Computed values

[HSE06] hexagonal CNi3 (P6_322), substitutional Pd on the Ni site, substitution level 1/18: mean density of states in a window of roughly ±0.4 eV centred on EF = 0.386 states/eV per atom
[optB88-vdW] monoclinic Co4Ge4Hf3 (C2/m), substitutional Ti on the Hf site (6-fold site), substitution level 1/9: mean density of states in a window of roughly ±0.4 eV centred on EF = 0.703 states/eV per atom
[r2SCAN+SOC] tetragonal Al2InIr3 (P4/mmm) (remark: doubtful): mean density of states in a window of roughly ±0.4 eV centred on EF = 0.240 states/eV per atom
[PBEsol] tetragonal AgCu3 (P4/mmm), neutral Cu vacancy (next to 4 Ag and 8 Cu), 32-atom simulation cell: mean density of states in a window of roughly ±0.4 eV centred on EF = 0.295 states/eV per atom
[HISS] La6Ir2CoAu (R3): mean density of states in a window of roughly ±0.4 eV centred on EF = 0.626 states/eV per atom
[HSEsol] tetragonal As2Ni4SbSr (P4/mmm), neutral O interstitial defect, 32-atom simulation cell: mean density of states in a window of roughly ±0.4 eV centred on EF = 0.469 states/eV per atom
[HISS] Ta2W5 (R-3m): mean density of states in a window of roughly ±0.4 eV centred on EF = 0.310 states/eV per atom
[LDA] tetragonal BiSc2Sn3 (I4_1/amd), substitutional Zn on the Sn site (next to 2 Bi, 6 Sc and 4 Sn), substitution level 1/12: mean density of states in a window of roughly ±0.4 eV centred on EF = 0.490 states/eV per atom
[PBEsol] Mg2Ir2Ga (P4/mbm), neutral Ga vacancy, 40-atom cell: mean density of states in a window of roughly ±0.4 eV centred on EF = 0.406 states/eV per atom
[HSE06] MgNb2Ir2 (P4/mbm), W substituting for Nb, 1 in 12: mean density of states in a window of roughly ±0.4 eV centred on EF = 0.466 states/eV per atom
[r2SCAN] cubic InSnZn (F-43m), substitutional Al on the Zn site, substitution level 1/8: mean density of states in a window of roughly ±0.4 eV centred on EF = 0.428 states/eV per atom
[HISS] orthorhombic GeS (Amm2): mean density of states in a window of roughly ±0.4 eV centred on EF = 0.028 states/eV per atom
[PBEsol] hexagonal MoNbSe2Te2 (P-6m2): mean density of states in a window of roughly ±0.4 eV centred on EF = 0.590 states/eV per atom
[PBEsol] InNTi2 MAX phase, substitutional Sn on the Ti site, substitution level 1/16: mean density of states in a window of roughly ±0.4 eV centred on EF = 0.515 states/eV per atom
[r2SCAN] monoclinic Al8Mo2Ti (Cm), neutral Al vacancy (site 8 of 8), 33-atom simulation cell: mean density of states in a window of roughly ±0.4 eV centred on EF = 0.385 states/eV per atom
[r2SCAN+SOC] rhombohedral HfNb2Ta2 (R-3m), neutral Ta on the Hf site, 35-atom simulation cell: mean density of states in a window of roughly ±0.4 eV centred on EF = 1.297 states/eV per atom